| crystal | case | method | remark | result |
|---|---|---|---|---|
| BI2⁺ + Cl + 2e⁻ channel in electron ionization of gaseous BClI2 | - | r2SCAN-D4//ωB97X-D3(BJ) | not checked against measurements | thermochemical threshold energy at 0 K 11.71 eV |
| amorphous InGaZnO4 of low density (4.75 g/cm³) | O atom (bonded to 2 In and 1 Ga; 3.75 Å from the defect) at interstitial H (charge +1; as a hydroxyl; nearest metals In at 2.5 Å, In at 2.5 Å, Zn at 2.6 Å, In at 2.7 Å and In at 2.7 Å) | LAK on r2SCAN geometries | such values missed their lab check; a learned potential made the glass | quadrupole coupling C_Q of ¹⁷O 4.41 MHz |
| one Sn atom on free-standing graphene with a single C vacancy | - | RPBE on r2SCAN+rVV10 geometries | not checked against measurements | barrier to pass through the sheet from where it lands 4.80 eV |
| reaction Al(CH3)3* → Al(CH3)2* + CH3* on Al/Ni-terminated NiAl(110) precovered with 7.5 Cl per nm² | slab cell with a surface area of 0.94 nm² | r2SCAN+rVV10//rev-vdW-DF2 | the same calculation in rev-vdW-DF2 missed its lab check on clean surfaces' barriers; it binds differently on the clean surface | energy of the transition state less that on the clean surface, both relative to the gas 0.87 eV |
| interstitial H in amorphous In-Ga-Zn oxide (In:Ga:Zn = 2:3:1) | charge -1, as a hydroxyl whose O is bonded to Ga at 1.91 Å, In at 2.29 Å, In at 2.52 Å, with the next O 1.75 Å from H | DFT (r2SCAN) | a learned potential made the glass; this method's wavenumbers just missed their lab check | harmonic O-H stretch wavenumber 3088 cm-1; O-H bond length 0.997 Å; Bader charge of H 0.60 e |
| bare tungsten(110) | reaction [S]* + Ta(NMe2)5 → NMe2* + [S]Ta(NMe2)4* (Ta(NMe2)5 = pentakis(dimethylamido)tantalum) at a full inhibitor layer of butanethiol (bound by BuSH → C4H9* + S* + ½ H2; 2.7 per nm²), less one molecule per cell,, in-plane cell area 1.48 nm² | optB88-vdW//r2SCAN+rVV10 | not checked against measurements | reaction energy (from the separated reactants to the adsorbed products) -0.58 eV |
| antipolar Pbca HfO2 (211) slab in vacuum (2 cation layers) | 10.0 x 5.2 x 5.0 Å reference cell for hkl, uncovered surfaces | one-shot HSE06 on r2SCAN+rVV10 orbitals and geometries | not checked against measurements | surface energy (mean of both faces) 1.24 J/m2; energy relative to the bulk monoclinic (P21/c) phase 922.3 meV per cation; energy of the crystal that it was cut from relative to the bulk monoclinic (P21/c) phase 56.9 meV per cation |
| an O vacancy near the interface of amorphous HfO2 on amorphous InGaZn4O7 | 5.5 Å into the amorphous HfO2 from interface 2, at a site bonded to 4 Hf | HISS | one site in one model; shallow levels aren't counted; a nearby site is lower; a lower state of another sort isn't counted; a lower structure may be missing | stable charge across the gap of amorphous InGaZn4O7 2 e |